Computed values

| Formula | Space group | System | Method | Remark | Result |
|---|---|---|---|---|---|
| CuAg5As2S8 | C2 | at 1.5 GPa | DFT-PBEsol | - | atomic volume 20.7 Å3/atom |
| Ca2CrO3I | P4/nmm | - | LDA+U | doubtful | directional harmonic mean hole mass ⟨1/mh*⟩⁻¹ 2.825 m₀ |
| AuBiTe | C2/c | - | PET-OMAD-S (machine-learned potential) | doubtful: it relaxed to a cell whose proportions differ from the given one's by over 8% | wavenumber of the lowest-lying optical phonon at the Brillouin zone centre (negative if imaginary) 21.06 cm^-1 |
| Y3MnAl3Pb2 | P-62m | - | MACE-MPA-0 (machine-learned potential) | - | formation energy per atom -0.39 eV/atom |